At the PBEsol level, MgInAlTe4 in No. 82 shows an elastic Debye temperature of 171.3 K.

At the r2SCAN level, ZrNiCuAl in No. 216 shows a density of states within about 0.2 eV of the Fermi level of 0.419 states/eV per atom, a mean Fermi velocity of 3.889 10⁵ m/s, a Drude plasma energy (mean over directions) of 3.459 eV and a resistivity times mean free path, ρλ (mean over directions) of 17.51 10⁻¹⁶ Ω m².

According to PBEsol, Y3GeS2 in No. 164 has a resistivity times mean free path, ρλ (along c) of 22.74 10⁻¹⁶ Ω m².

At the PET-OMAD-S+D3(BJ) (machine-learned potential) level, CdI2-type hafnium(IV) sulfide shows a mean lattice thermal conductivity at 300 K of 12.27 W/(m K), a lattice thermal conductivity across the c axis at 300 K of 16.48 W/(m K), a lattice thermal conductivity along the c axis at 300 K of 3.842 W/(m K) and a mean lattice thermal conductivity at 300 K with a single isotope of each element of 12.38 W/(m K).

According to HSE06, ScGaF6 in No. 225 has a calculated smallest direct gap of 9.221 eV.

According to SOGGA, NiPt5Cu4Ga2 in No. 12 (at 8 GPa) has a volume of 12.7 Å³/atom.

At the BEEF-vdW level, K2TeCl4 in No. 139 shows a mean electron mass of 0.89 m_e.

According to HSE06, TiWPt6 in No. 187 has a volume of 15.0 Å³/atom.

According to LDA, Ge2SSe3 in No. 8 has a hole mass (harmonic mean over directions) of 1.577 m_e.

According to r2SCAN, AlIn3AsSb3 in Cm has a mean electron mass of 0.03 m_e.

According to sX-LDA, RbLi2P in No. 166 has a calculated band gap of 0.77 eV.

According to r2SCAN, BaLaPd2As2 in No. 164 has a phonon-limited resistivity at 300 K of 25.6 μΩ cm.